{"compound": "HfMo2N6Nb3", "space_group": "No. 156", "system": "O(N) center (site 5 of 6), x_O = 16.7%", "method": "r²SCAN", "D(E) averaged from about 0.4 eV below to about 0.4 eV above E_F [states/eV per atom]": 0.407}
{"compound": "CoSc3Zn2 (110) surface", "space_group": "No. 123", "system": "9.0 Å thick layer", "method": "HSE06", "theoretical E_g [eV]": 0.0}